Calculated properties

compound	space group	case	method	remark	result
Ta3Ru12Ga10Ge	No. 38	(001) slab	the study of adsorption in HSE06 (starting from r2SCAN's structures)	on one of two sides that nearly tie	hydrogen adsorption energy calculated with the HSE06 hybrid functional -0.29 eV; atomic hydrogen adsorption energy minus CO adsorption energy with the HSE06 hybrid functional 0.11 eV
NiIn3	No. 136	(101) slab	the study of adsorption in HSE06 (starting from r2SCAN's structures)	-	hydrogen adsorption energy calculated with the HSE06 hybrid functional -0.21 eV; energy of adsorption of CO from the Heyd–Scuseria–Ernzerhof (HSE06) functional -1.11 eV; atomic hydrogen adsorption energy minus CO adsorption energy with the HSE06 hybrid functional 0.91 eV
Gd2CrMo2O12	No. 32	(110) slab	the study of adsorption in HSE06 (starting from r2SCAN's structures)	-	hydrogen adsorption energy calculated with the HSE06 hybrid functional -1.40 eV
Ba3VSe5	I4/mcm	(100) surface, slab: large	the study of adsorption in HSE06 (starting from r2SCAN+D4's structures)	-	hydrogen adsorption energy calculated with the HSE06 hybrid functional -0.27 eV
Co10Ni3Si30	No. 166	(0001) slab	the study of adsorption in HSE06 (starting from r2SCAN's structures)	-	hydrogen adsorption energy calculated with the HSE06 hybrid functional -0.62 eV; sulfur adsorption energy calculated with the HSE06 hybrid functional -0.20 eV; HSE06 adsorption energy of H relative to that of S -0.42 eV
TaVSiO7	No. 198	(100) slab	the study of adsorption in HSE06 (starting from r2SCAN's structures)	-	hydrogen adsorption energy calculated with the HSE06 hybrid functional -2.67 eV
LiSr2Zn2GaN4	No. 8	(010) slab	the study of adsorption in HSE06 (starting from r2SCAN's structures)	-	hydrogen adsorption energy calculated with the HSE06 hybrid functional -1.49 eV
KBa3Cu8S8	C2/m	(221) surface	the study of adsorption in HSE06 (starting from r2SCAN's structures)	-	hydrogen adsorption energy calculated with the HSE06 hybrid functional -0.06 eV; energy of adsorption of CH3 from the Heyd–Scuseria–Ernzerhof (HSE06) functional 0.89 eV; atomic hydrogen adsorption energy minus CH3 adsorption energy with the HSE06 hybrid functional -0.95 eV
Ti2BO	No. 63	(010) slab	the study of adsorption in HSE06 (starting from r2SCAN's structures)	-	hydrogen adsorption energy calculated with the HSE06 hybrid functional 0.05 eV
Cu5Ge	C2/m	(001) surface	the study of adsorption in HSE06 (starting from r2SCAN's structures)	-	hydrogen adsorption energy calculated with the HSE06 hybrid functional 0.29 eV; energy of adsorption of CO from the Heyd–Scuseria–Ernzerhof (HSE06) functional -0.25 eV; atomic hydrogen adsorption energy minus CO adsorption energy with the HSE06 hybrid functional 0.54 eV
Na5InO4	No. 59	(101) slab	the study of adsorption in HSE06 (starting from r2SCAN's structures)	at this coverage	hydrogen adsorption energy calculated with the HSE06 hybrid functional -0.68 eV
Ni3In2Sb	No. 71	(010) slab	the study of adsorption in HSE06 (starting from r2SCAN's structures)	-	hydrogen adsorption energy calculated with the HSE06 hybrid functional -0.77 eV; sulfur adsorption energy calculated with the HSE06 hybrid functional -1.09 eV; HSE06 adsorption energy of H relative to that of S 0.32 eV